First-principles data

- SiO2 (amorphous, low density), one N2 molecule, saddle point at a single cell's diffusion bottleneck, in an Si8O8 ring, centered 2.37 Å from the closest atom of the guest-free glass, closest contact d(N–O) = 2.64 Å: r2SCAN+rVV10 (remark: the glass is a bond-switching model) q_Bader(molecule) -0.02 e, internuclear distance of the molecule's bond 1.112 Å, max. atomic displ. (host atoms) 0.40 Å, strain energy stored in the glass 0.25 eV
- dissociation step *AlH(CH3)2F → *AlH(CH3)F + *CH3 on the (110) facet of IrAl terminated by both Al and Ir: harmonic transition-state theory on r2SCAN+rVV10//rev-vdW-DF2 (remark: the same calculation in rev-vdW-DF2 missed its lab check on barriers; a bond is so stretched that an adsorbate may be little more than its pieces) decadic logarithm of the forward rate coefficient in s⁻¹ at 200 °C 11.8, decadic logarithm of the forward rate coefficient in s⁻¹ at 300 °C 12.1, decadic logarithm of the forward rate coefficient in s⁻¹ at 400 °C 12.3, log10 of the reverse rate constant in s⁻¹ at 300 °C, per site at unit coverages 8.3
- amorphous SiO2 between Ru(0001) electrodes with 1.1 more O per nm², O atom (bonded to 2 Si at 1.62 to 1.67 Å with an angle of 127°; 2.6 Å from the defect's centre; 4.1 Å into the amorphous SiO2 from the electrode's outer plane) at an O vacancy (3.8 Å into the amorphous SiO2 from the electrode's outer plane) in a stack: r2SCAN ΔSCF (remark: atoms' shifts narrowly missed their lab check; one small model of the interface; the shift's zero is unsure by a few tenths of an eV) O 1s binding energy shift with respect to the average in defect-free amorphous SiO2 at 3–5.5 Å from the metal 0.04 eV
- isolated neutral F–Cs diatomic system, lowest electronic state found, relative to the separated-atom limit: scalar-relativistic ωB97M-V (remark: not checked against measurements) interatomic potential energy U(r) at r = 1.8 Å -2.973 eV, interatomic potential energy U(r) at r = 2 Å -4.650 eV
- bare Ru(0001) surface, reaction [C6H17N2Si]* + HfCl4 → Cl* + [C6H17N2Si]HfCl3* at a full inhibitor layer of bis(dimethylamino)dimethylsilane (bound by SiMe2(NMe2)2 → SiC6H17N2* + ½ H2; 1.9 per nm²), A = 1.57 nm², P = 10 Pa: transition-state theory on rev-vdW-DF2//r2SCAN+rVV10 (remark: not checked against measurements; from a constrained structure, not a true saddle; the constraint may raise the top; with estimated vibrations) decadic logarithm of the rate coefficient in s⁻¹ for reaction out of the adsorbed state at 250 °C 2.7
- atomic H adsorbed on Co/Si-terminated CoSi(100) precovered with 20.5 Co per nm², 1.17 nm² cell: rev-vdW-DF2 (remark: this method missed its lab check on clean surfaces) energy of formation from H2(g) -0.61 eV, shift in adsorption energy vs. the clean surface (positive if weaker) -0.39 eV
- In-Zn-O in the amorphous phase (In:Zn at. ratio 1:3), O atom (bonded to 1 In and 3 Zn; 2.31 Å from the defect) at interstitial H (charge +1; as a hydroxyl; nearest metals Zn at 2.4 Å, Zn at 2.4 Å, Zn at 2.5 Å, Zn at 2.9 Å and Zn at 2.9 Å): DFT-r2SCAN (remark: such values missed their lab check; a learned potential made the glass) NQCC C_Q for ¹⁷O 2.70 MHz, η_Q 0.19
- Σ55 (9-52)[11-2] symmetric tilt grain boundary in bcc Mo: RPBE (remark: not checked against measurements) work of separation 3.84 J/m2
- gaseous AlCpMe2⁺, doublet, cation of: (cyclopentadienyl)dimethylaluminium: ωB97X-D3(BJ) minimum Hirshfeld spin population on a single methyl ligand 0.15, highest Hirshfeld spin population on one methyl ligand 0.65
- H atom transfer from adsorbed CH3NCH2 to the Si-terminated C54-TiSi2(111) surface, leaving CH3NCH*: optB88-vdW//rev-vdW-DF2 (remark: not checked against measurements) ΔE_rxn (species adsorbed separately) 0.16 eV
- amorphous InGaZnO_x (In/Ga/Zn molar ratio 5/1/3), O atom (bonded to 3 In and 1 Ga; 3.37 Å from the defect) at interstitial H (charge -1; as a hydroxyl; nearest metals Zn at 2.6 Å, In at 2.8 Å, In at 2.9 Å, In at 3.1 Å and In at 3.1 Å): DFT-r2SCAN (remark: such values missed their lab check; a learned potential made the glass; metals trap two of the electrons, and in HSE06 such forms are almost never as stable as charge +1; includes a lasting rearrangement of the glass; the sign means little, as η is near 1) NQCC C_Q for ¹⁷O 3.08 MHz, η_Q 0.95
- wurtzite GaN co-doped with Zn (16.7% of cation sites) and Hf (16.7% of cation sites), 0 GPa, Ga32Zn8Hf8N48 quasirandom supercell, single configuration, one polar domain: DFT-PBEsol (remark: not checked against measurements) piezoelectric stress constant e33 1.58 C m⁻², piezoelectric stress constant e31 -0.50 C m⁻², piezoelectric stress constant e15 -0.26 C m⁻², substrate-clamped piezoelectric coefficient (e31,f) -1.18 C m⁻²
- freestanding Al2O3 thin film with (100) surfaces and 2 cation layers derived from the bulk θ structure (C2/m), indices defined for lattice constants 11.8, 2.9, 5.6 Å, nothing adsorbed: r2SCAN+rVV10 (remark: not checked against measurements) cation Bader charge averaged over cation layer 1 on both sides (layer 1 = outermost) 2.50 e
- GaAs (F-43m), Zn on Ga's site at the Ga core of the 90° Shockley partial, Burgers vector 1/6⟨112⟩, line along ⟨110⟩, glide plane (111), core structure: glide set, with the double-period reconstruction, one defect per 16.0 Å of line: DFT-r2SCAN shortest bond length of Zn at the dislocation core in the +1 charge state 2.36 Å, Loewdin partial charge of the zinc atom at the dislocation core, for overall defect charge +1 1.20 e, distance from the dislocation core center to the most stable site, q = +1 3.4 Å, ΔV/V (Voronoi) of its most favorable site in the clean core (q = +1) 3.8 %
- amorphous Si3N4 with 4.3 NH2 and 4.3 NH per 100 Å² of surface, reaction Mo(CO)6 → Mo(CO)5* + CO at a full inhibitor layer of 2,2,6,6-tetramethyl-3,5-heptanedione (enol) (bound by Hthd + NH2* → C11H19O2* + NH3; 1.7 per nm²), less one molecule per cell,, lateral cell area: 1.16 nm²: optB88-vdW//r2SCAN+rVV10 (remark: not checked against measurements; its edge-sharing tetrahedra may be unusually reactive; one patch of a glass that a learned potential made; the reference layer relaxed to a lower form; the slab has a lower form) transition-state energy relative to the separated reactants 0.36 eV, E_TS − E_IS, with the adsorbed state as initial state (IS) 1.21 eV, ΔE‡ shift of the TS level by the inhibitor (inhibited − uninhibited, best site on each) -0.07 eV, ΔE_r for forming the adsorbed products from the non-interacting reactants 0.06 eV, E(separated products) − E(separated reactants) 0.22 eV
- interstitial H in amorphous In-Ga-Zn-O with an In:Ga:Zn atomic ratio of 3:1:2, mean over O[1Ga+3Zn] environments: DFT-r2SCAN (remark: a learned potential made the glass; not checked against measurements) energy offset from the mean O site, q = +1 0.10 eV